Simulation summary

Q: What does evGW0@r2SCAN give for In2TeSe (P-3m1)?
A: The calculated energy gap is 1.16 eV.